Task: estimate the LAK on r2SCAN geometries result for an O atom (bonded to 3 Ga; 2.60 Å from the defect) at interstitial H (charge -1; as a hydroxyl; nearest metals Ga at 2.5 Å, Ga at 2.6 Å, Zn at 2.6 Å, Ga at 2.8 Å and Zn at 2.9 Å) in amorphous InGaZnO4 cooled from the melt at 270 K/ps (remark: such values missed their lab check; a learned potential made the glass; it may ionize in a larger cell; metals trap two of the electrons, and in HSE06 such forms are almost never as stable as charge +1).
Answer: electric quadrupole coupling constant C_Q of the O-17 nucleus 4.36 MHz